DFT results

| formula | system | functional | remark | Schottky barrier height for electrons, φ_Bn [eV] | hole barrier height [eV] |
|---|---|---|---|---|---|
| In in place of Si at the interface of PtSi(110) on Si(111) | 1.3×10¹⁴ per cm² | DFT-HSE06 | an idealized interface; the same calculation in r2SCAN failed its lab check | 0.65 | 0.50 |